formula & space group & system & method & remark & average volume per atom [Å³/atom] \\
\hline
CoRuCaSi₂ & I-4m2 & - & MACE-MPA-0 (machine-learned potential) & - & 16.2 \\
Bi2Se2IBr & Pm & +1.6% uniaxial strain along [001] & rVV10 & - & 34.4 \\
Zn₂Pd₂MgBa & P-3m1 & - & DFT-LDA & - & 20.1 \\
CsRb2NaF4 & Imm2 & - & HSE06 hybrid DFT & - & 22.3 \\
ordered InP₀.₄As₀.₆ & Cm & at 6 GPa & r2SCAN0 & - & 24.9 \\
Al₂BP₃ & Imm2 & - & r2SCAN meta-GGA & - & 17.3 \\
VIn₃Se₄ & I-43m & - & rVV10 & - & 28.9 \\
AlPd₂V & Fm-3m & - & SevenNet-0 (machine-learned potential) & not the ground state & 14.9 \\
AgSr₂LiP₂ & P-6m2 & - & DFT (PBEsol) & - & 22.0 \\
CoNb₂ & I4/mcm & - & BLYP & - & 16.2 \\
SnAuNi₂ & Fm-3m & - & MACE-MPA-0 (machine-learned potential) & - & 14.8 \\
ordered In₀.₈Al₀.₂P₀.₆Sb₀.₄ & Imm2 & - & PET-OMat-S (machine-learned potential) & - & 28.9 \\
In2ZrF6 & C2/m & +1% uniaxial strain along [100] & r2SCAN+SOC & - & 19.5 \\
AgCu2AsSe4 & Pmn21 & - & MACE-MPA-0 (machine-learned potential) & - & 23.6 \\
ordered Zr₀.₅Ti₀.₅TaSi & I4mm & - & r2SCAN+SOC & - & 17.4 \\
ZnPd₂Pt₂ & C2/m & - & DFT (PBEsol) & - & 14.5 \\